First-principles data

| formula | space group | system | theory | result |
|---|---|---|---|---|
| Mn2Pd3Ni3 | P-4m2 | Ti substituting for Mn (next to 4 Ni and 8 Pd), 1 in 8 | GGA-PBE | substitution energy -1.56 eV |
| Mg₃Al₂O₆ | No. 160 | Sb on the Mg site (Sb_Mg) (site 2 of 3), 1 in every 12 substituted | GGA-PBE | theoretical widest gap near the Fermi level 1.657 eV; theoretical gap between filled and empty levels 0.000 eV |